Calculated properties

Compound & Symmetry & Case & Functional & Result \\
\hline
Mo$_{3}$CAs & Cmcm & (001) biaxial strain, ε = +1% & MACE-MPA-0 (machine-learned potential) & atomic volume 13.3 A^3/atom \\
C$_{4}$H$_{6}$Se & C2/c & - & r2SCAN+D3(BJ) & atomic volume 10.9 A^3/atom \\
Au3AgIn2 & P3m1 & - & r²SCAN & density of states within about 0.2 eV of the Fermi energy 0.303 states/eV per atom \\
Cs$_{2}$CaClI$_{3}$ & Immm & - & LDA & computed band gap 3.77 eV \\
Nb2WAl & P4/mmm & - & r²SCAN & density of states within about 0.2 eV of the Fermi energy 0.658 states/eV per atom; average Fermi velocity 3.376 10⁵ m/s; G$_{VRH}$ 80.34 GPa; E$_{Hill}$ 211.4 GPa; elastic constant C$_{11}$ 270.2 GPa; elastic constant C$_{12}$ 164.0 GPa \\
Be$_{2}$Sn$_{2}$P$_{3}$Bi & C2 & - & PBEsol & Θ$_{D}$ (elastic) 331.1 K \\
Cu$_{5}$Zn$_{4}$In & P4/mmm & - & HSE06 & density of states within about 0.2 eV of the Fermi energy 0.194 states/eV per atom \\
Nb$_{3}$VCr$_{2}$Co$_{2}$ & Fmm2 & - & HSE06 & density of states within about 0.4 eV of the Fermi energy 0.693 states/eV per atom \\
Mg3Sc4Al & P4/mmm & - & HSE06 & elastic constant C$_{33}$ 75.97 GPa; elastic constant C$_{44}$ 71.82 GPa; polycrystalline Poisson's ratio ν (Hill average) 0.223; longitudinal wave velocity of the polycrystalline aggregate 6.512 km/s; shear sound speed (polycrystalline) 3.888 km/s; Θ$_{D}$ (elastic) 456.0 K \\
MgYIr$_{4}$ & F$\bar{4}$3m & - & HSE12s & atomic volume 16.9 A^3/atom \\
CaPdZnGa$_{2}$ & I$\bar{4}$m2 & under 2.5 GPa & BLYP & density of states within about 0.2 eV of the Fermi energy 0.463 states/eV per atom \\
Nb$_{3}$MnFe$_{2}$ & P4/mmm & - & PET-OMat-S (machine-learned potential) & elastic constant C$_{44}$ 56.82 GPa; polycrystalline Poisson's ratio ν (Hill average) 0.358; longitudinal wave velocity of the polycrystalline aggregate 5.625 km/s; shear sound speed (polycrystalline) 2.645 km/s; Θ$_{D}$ (elastic) 363.4 K \\